Simulation summary

According to r2SCAN, Al5Ta4 (I4/mmm) has a principal EFG component Vzz at the Ta site of -5.42 ×10²¹ V/m², a Ta quadrupolar asymmetry parameter ηQ of 0.84, a Ta quadrupolar coupling magnitude of 415 MHz and a maximum tantalum nuclear quadrupole resonance (NQR) frequency of 82.3 MHz. According to r²SCAN+rVV10, La3GeSe2 (Immm) has a principal EFG component Vzz at the Ge site of 2.59 ×10²¹ V/m², a Ge quadrupolar asymmetry parameter ηQ of 0.61, a Ge quadrupolar coupling magnitude of 12.3 MHz, a maximum germanium nuclear quadrupole resonance (NQR) frequency of 1.98 MHz, a principal EFG component Vzz at the Se site of -1.36 ×10²¹ V/m² and a Se quadrupolar asymmetry parameter ηQ of 0.79. According to r2SCAN, LiPF6 (R-3) has a principal EFG component Vzz at the F site of 20.0 ×10²¹ V/m² and a F quadrupolar asymmetry parameter ηQ of 0.05. At the r2SCAN level, Ru2TiSc2 (Cmmm) shows a principal EFG component Vzz at the Sc site of 0.85 ×10²¹ V/m², a Sc quadrupolar asymmetry parameter ηQ of 0.45, a Sc quadrupolar coupling magnitude of 4.53 MHz, a maximum scandium nuclear quadrupole resonance (NQR) frequency of 0.950 MHz, a principal EFG component Vzz at the Ti site of -1.05 ×10²¹ V/m² and a Ti quadrupolar asymmetry parameter ηQ of 0.04. At the r²SCAN+rVV10 level, 2H-CrSe2 shows a principal EFG component Vzz at the Cr site of -4.28 ×10²¹ V/m², a Cr quadrupolar asymmetry parameter ηQ of 0.72, a Cr quadrupolar coupling magnitude of 15.5 MHz, a maximum chromium nuclear quadrupole resonance (NQR) frequency of 8.40 MHz, a principal EFG component Vzz at the Se site of -12.3 ×10²¹ V/m² and a Se quadrupolar asymmetry parameter ηQ of 0.15. At the r2SCAN level, CuRhZr (Imm2) shows a principal EFG component Vzz at the Cu site of -2.16 ×10²¹ V/m², a Cu quadrupolar asymmetry parameter ηQ of 0.13, a Cu quadrupolar coupling magnitude of 11.5 MHz and a maximum copper nuclear quadrupole resonance (NQR) frequency of 5.75 MHz. According to r2SCAN, Sr2Pd4PtGe3 (P-4m2) has a principal EFG component Vzz at the Sr site of -0.98 ×10²¹ V/m², a Sr quadrupolar asymmetry parameter ηQ of 0.62, a Sr quadrupolar coupling magnitude of 7.22 MHz and a maximum strontium nuclear quadrupole resonance (NQR) frequency of 1.17 MHz. According to r²SCAN+rVV10, Hg3Cs2Ge2S8 (P-1) has a principal EFG component Vzz at the Cs site of -3.85 ×10²¹ V/m², a Cs quadrupolar asymmetry parameter ηQ of 0.79, a Cs quadrupolar coupling magnitude of 0.319 MHz, a maximum cesium nuclear quadrupole resonance (NQR) frequency of 0.064 MHz, a principal EFG component Vzz at the Ge site of 2.09 ×10²¹ V/m² and a Ge quadrupolar asymmetry parameter ηQ of 0.53. According to r2SCAN, Be2K2F7 (C2/m) has a principal EFG component Vzz at the K site of 0.57 ×10²¹ V/m², a K quadrupolar asymmetry parameter ηQ of 0.53, a K quadrupolar coupling magnitude of 0.837 MHz, a maximum potassium nuclear quadrupole resonance (NQR) frequency of 0.438 MHz, a principal EFG component Vzz at the Be site of -0.35 ×10²¹ V/m² and a Be quadrupolar asymmetry parameter ηQ of 0.49. At the r2SCAN level, ordered Hf1.5Zr1.5Sn (Pmmm) shows a principal EFG component Vzz at the Sn site of -1.17 ×10²¹ V/m² and a Sn quadrupolar asymmetry parameter ηQ of 0.93. At the r2SCAN level, Zn3Ba4F14 (P-62m) shows a principal EFG component Vzz at the Zn site of -3.64 ×10²¹ V/m², a Zn quadrupolar asymmetry parameter ηQ of 0.77, a Zn quadrupolar coupling magnitude of 10.7 MHz and a maximum zinc nuclear quadrupole resonance (NQR) frequency of 2.95 MHz. According to r2SCAN, Ca2Pt2Al (C2/c) has a principal EFG component Vzz at the Ca site of 3.08 ×10²¹ V/m², a Ca quadrupolar asymmetry parameter ηQ of 0.93, a Ca quadrupolar coupling magnitude of 3.04 MHz, a maximum calcium nuclear quadrupole resonance (NQR) frequency of 0.591 MHz, a principal EFG component Vzz at the Al site of -2.31 ×10²¹ V/m² and an Al quadrupolar asymmetry parameter ηQ of 0.49. According to r2SCAN, MgTi5Mn4 (P4/mmm) has a principal EFG component Vzz at the Mg site of -0.17 ×10²¹ V/m², a Mg quadrupolar asymmetry parameter ηQ of 0.00, a Mg quadrupolar coupling magnitude of 0.826 MHz and a maximum magnesium nuclear quadrupole resonance (NQR) frequency of 0.248 MHz. At the r²SCAN+rVV10 level, AgMn2InTe4 (I-42m) shows a principal EFG component Vzz at the In site of -1.26 ×10²¹ V/m², an In quadrupolar asymmetry parameter ηQ of 0.00, an In quadrupolar coupling magnitude of 23.5 MHz, a maximum indium nuclear quadrupole resonance (NQR) frequency of 3.92 MHz, a principal EFG component Vzz at the Te site of 23.1 ×10²¹ V/m² and a Te quadrupolar asymmetry parameter ηQ of 0.04. At the r2SCAN level, AlHf3 (P6_3/mmc) shows a principal EFG component Vzz at the Hf site of -7.58 ×10²¹ V/m², a Hf quadrupolar asymmetry parameter ηQ of 0.46, a Hf quadrupolar coupling magnitude of 617 MHz, a maximum hafnium nuclear quadrupole resonance (NQR) frequency of 129 MHz, a principal EFG component Vzz at the Al site of 0.07 ×10²¹ V/m² and an Al quadrupolar asymmetry parameter ηQ of 0.00. According to r²SCAN+rVV10, TlRbS5 (Cm) has a principal EFG component Vzz at the Rb site of 5.06 ×10²¹ V/m², a Rb quadrupolar asymmetry parameter ηQ of 0.63, a Rb quadrupolar coupling magnitude of 16.3 MHz, a maximum rubidium nuclear quadrupole resonance (NQR) frequency of 8.70 MHz, a principal EFG component Vzz at the Tl site of 8.82 ×10²¹ V/m² and a Tl quadrupolar asymmetry parameter ηQ of 0.76.